Calculated properties

When Ge$_{\mathrm{Bi}}$ in Ba$_3$BiO (Pm$\bar{3}$m, No. 221) (1 in every 8 substituted) is calculated with r2SCAN meta-GGA, the lattice parameter along the a axis is 5.436 Å, the average distance from the dopant site to its 12 nearest neighbors is 3.774 Å and the relative change in mean atomic volume is -0.578 %.
We ran r2SCAN meta-GGA on Ru$_4$RhNi$_3$ (Imm2, No. 44) and found that its lattice parameter along the a axis is 2.663 Å, its unit-cell parameter b is 16.50 Å, its lattice parameter c is 4.570 Å, its crystallographic density D$_x$ is 11.30 g cm⁻³, its mean nearest-neighbour distance is 2.550 Å and its average nearest-neighbor distance around Rh (CN = 12) is 2.629 Å.
We ran r2SCAN meta-GGA on Zr$_{\mathrm{In}}$ in InS (Pnnm, No. 58) (1 in every 16 substituted) and found that its lattice parameter along the a axis is 4.050 Å, its unit-cell parameter b is 11.39 Å, its lattice parameter c is 4.001 Å, its average distance from the dopant site to its 4 nearest neighbors is 2.549 Å and its relative change in mean atomic volume is -7.065 %.
When Cs$_{\mathrm{Rb}}$ in RbBrF$_2$ (R$\bar{3}$m, No. 166) (with 12.5% cesium) is calculated with HSE06 hybrid DFT, the lattice parameter along the a axis is 4.637 Å, the lattice parameter c is 18.36 Å, the average distance from the dopant site to its 6 nearest neighbors is 3.023 Å and the relative change in mean atomic volume is 1.858 %.
We ran HSE06+D3 on PtS$_2$ (C2/m, No. 12) and found that its lattice parameter along the a axis is 6.103 Å, its unit-cell parameter b is 3.524 Å, its lattice parameter c is 10.89 Å, its crystallographic density D$_x$ is 7.481 g cm⁻³, its mean nearest-neighbour distance is 2.369 Å and its average nearest-neighbor distance around S (CN = 3) is 2.370 Å. In the lab, PtS2 (P-3m1) shows a density of 7.85 g/cm³ (300 K).
When Zr$_{\mathrm{Ti}}$ in 1T-TiTe$_2$ (P$\bar{3}$m1, No. 164) (1 in every 9 substituted) is calculated with r2SCAN+D3(BJ), the lattice parameter along the a axis is 3.800 Å, the lattice parameter c is 6.586 Å, the average distance from the dopant site to its 6 nearest neighbors is 2.858 Å and the relative change in mean atomic volume is 1.621 %.
When BiSBr (P2$_1$/m, No. 11) is calculated with HSE06+D3, the lattice parameter along the a axis is 6.206 Å, the unit-cell parameter b is 4.094 Å, the lattice parameter c is 7.370 Å, the crystallographic density D$_x$ is 5.693 g cm⁻³, the mean nearest-neighbour distance is 2.746 Å and the angle β between the conventional lattice vectors a and c is 90.91 deg. When BiSBr (Pnma) is measured, the density is 6.83 g/cm³ (298 K, X-ray).
We ran r2SCAN meta-GGA on Zr$_5$InPb$_3$ (P6$_3$/mcm, No. 193) and found that its lattice parameter along the a axis is 8.907 Å and its lattice parameter c is 6.011 Å.